Calculated properties

Formula & Case & Method & Remark & net W growth per cycle at 400 °C [atoms/nm²] \\
\hline
W deposition on an W(110) substrate by thermal ALD with sequential exposures to W(C6H6)2 and then H2O & doses: 10 Pa for 2 s then 100 Pa for 10 s, with 5 s purges & a mean-field microkinetic model on r²SCAN+rVV10//rev-vdW-DF2 (worse than guessing on published processes) & this model missed its lab check; the model has no sink for the precursor's carbon, so any that stays limits growth; saturation is unsure, as dense layers rebuild the surface; no growth of W, with solid WC favoured; that may be false, as this functional puts deposition too far uphill & 0.049 \\